DFT results

compound & symmetry & method & result \\
\hline
CaSrSi(100) surface & Pnma, no. 62 & r²SCAN & E$_{vac}$ − E$_{VBM}$ 2.23 eV \\
CdMg$_{15}$ & P$\bar{6}$m2, no. 187 & r²SCAN & cell volume per atom 22.3 Å^3/atom \\
chalcopyrite Ga$_2$AsP & - & phonons at Γ and the response to a field (r²SCAN+rVV10) & static dielectric constant ε$_s$ (AMSET input) 12.2; ħω_po 43 meV \\
La$_4$O$_4$TeS$_2$ & Amm2, no. 38 & r²SCAN & phonon thermal conductivity κ$_{ph}$ in the direction where it is highest, from the Boltzmann equation with r2SCAN at room temperature 6.64 W/(m·K) \\